First-principles data

Q: What does r²SCAN+rVV10 give for the (201) surface of Ag2Mg7SnTe10 (P2, monoclinic)?
A: The specific surface energy is 0.49 J m-2.

Task: estimate the r²SCAN result for the (111) surface of NiCuSb2 (Pnnm, orthorhombic) (spin-paired calculation).
Answer: work function Φ 4.55 eV

Q: What does r²SCAN give for ordered Ge0.875Si0.125O2 (P2, monoclinic)?
A: The mean atomic volume is 14.6 A^3/atom.

Q: What does r²SCAN+rVV10 give for the (310) surface of RaBiO3 (Pm-3m, cubic)?
A: The specific surface energy is 0.86 J m-2.

Task: estimate the r²SCANh result for Ca2Al2Ge2Te (P3m1, trigonal).
Answer: formation energy per atom -0.85 eV/atom

Task: estimate the r²SCAN+U+rVV10 result for α-CoV2O6.
Answer: G 52 GPa and Young's modulus of elasticity 134 GPa

Task: estimate the r²SCAN result for Pb3CuSiSe4Br3 (P63).
Answer: density ρ 6.24 g/cm^3, E_hull (compound itself excluded from the hull) 32 meV/atom and cohesive energy 3.30 eV/atom

Q: What does r²SCAN+rVV10 give for Pb15TcO16 (P4mm, tetragonal) (remark: the magnetic order is undecided)?
A: The maximum local magnetic moment is 1.76 Bohr magnetons and the net magnetization is 0.06 T.

Task: estimate the r²SCAN result for the (110) surface of ScCo2Si (Fm-3m).
Answer: work function Φ 3.82 eV

Task: estimate the HSE06 result for AlIrBr6 (C2, monoclinic).
Answer: theoretical direct band gap 3.28 eV and theoretical E_gap with SO coupling 3.19 eV

Task: estimate the r²SCAN result for Mn5AlB6 (P21/m).
Answer: theoretical E_g 0.00 eV

Q: What does r²SCAN give for the (100) surface of BiRuS (Pbca, orthorhombic)?
A: The specific surface energy is 0.93 J m-2.

Q: What does r²SCAN+rVV10 give for Ba3ScRuAsO4 (P4/nmm, tetragonal)?
A: The G is 46 GPa and the Young's modulus of elasticity is 119 GPa.

Task: estimate the r²SCAN result for MgNiCu (Imma, orthorhombic).
Answer: compression modulus 121 GPa

Task: estimate the r²SCAN result for the (151) surface of YGaSn2 (Cmcm).
Answer: work function Φ 4.13 eV

Task: estimate the r²SCAN result for the (100) surface of Sc2TeS2 (Fddd, orthorhombic).
Answer: specific surface energy 0.46 J m-2

Q: What does r²SCAN give for ordered CsMg4Sb0.375As2.625 (P4/mmm, tetragonal)?
A: The formation energy per atom is -0.79 eV/atom.

Task: estimate the r²SCAN result for AgZnSn2As4 (I-4, tetragonal).
Answer: G 18 GPa and Young's modulus of elasticity 48 GPa

Q: What does DFT (r²SCAN) give for Ni7MnO8 (Fm-3m, cubic) (start: r²SCAN)?
A: The r2SCAN mean-field band gap underlying one-shot GW is 1.04 eV.

Task: estimate the r²SCAN result for the (001) surface of LiCaB9 (C2/m, monoclinic).
Answer: work function Φ 4.43 eV

Task: estimate the r²SCAN result for ScHfZr2N4 (R-3m, rhombohedral).
Answer: formation energy per atom -2.01 eV/atom

Q: What does r²SCAN give for Si3C3H4 (Imm2, orthorhombic)?
A: The formation energy per atom is -0.20 eV/atom.

Task: estimate the r²SCAN result for K2Sn3O7 (Pnma, orthorhombic).
Answer: G 47 GPa and Young's modulus of elasticity 122 GPa

Task: estimate the r²SCAN result for Fe32Ga4Al7Si21 (R3m).
Answer: density ρ 6.99 g/cm^3, cohesive energy 4.66 eV/atom and density of states at the Fermi energy 0.453 per eV per atom

Task: estimate the r²SCAN+U result for β-Mn2GeO4.
Answer: formation energy per atom -2.01 eV/atom

Task: estimate the PBEsol result for the (001) surface of LaGa5Pb (P4/nmm, tetragonal).
Answer: specific surface energy 0.20 J m-2

Q: What does an optimally tuned hybrid (PBE-based) give for Na2LiBiO4 (P2/c, monoclinic)?
A: The tuned short-range Hartree–Fock exchange fraction is 24.0 % and the Wannier spread Ω of the orbital used for tuning is 0.92 Å².

Task: estimate the r²SCAN+rVV10 result for Sn3Se4 (R-3m).
Answer: barrier height for layer gliding 1.70 meV/Å² and sliding barrier ΔE_slide (larger value if there are two inequivalent gaps) 1.70 meV/Å²

Q: What does r²SCANh give for Li12Hf5TiN12 (P1, triclinic)?
A: The formation energy per atom is -1.34 eV/atom.

Q: What does r²SCAN give for In8Ge6BPO28 (Cm, monoclinic)?
A: The formation energy per atom is -1.91 eV/atom.

Task: estimate the HSE06 result for Ga2Al4O9 (C2/c, monoclinic).
Answer: mean atomic volume 8.8 A^3/atom

Q: What does HSE06 give for La3Cu3Sb4 (I-43d, cubic)?
A: The theoretical direct band gap is 0.57 eV and the theoretical E_gap with SO coupling is 0.40 eV.